the elementary step *IrCl3 + *H → *IrCl2 + *HCl on the Si-terminated (011) surface of IrSi (b < a < c setting) was studied in harmonic transition-state theory on optB88-vdW//rev-vdW-DF2 (remark: the same calculation in rev-vdW-DF2 missed its lab check on barriers; a lower path, on which other bonds change too, may exist), where its lg(k_rev/s⁻¹) at 300 °C, site-normalised, unit coverages equals 7.5.
Within rev-vdW-DF2, the MoO(HCl)(NH2)Cl3 adsorbate on the mixed molybdenum/nitrogen termination of beta-Mo2N(001) (remark: some starts fell apart, so it may be short-lived) is found to have a d(Mo–O) in the adsorbate of 1.96 Å.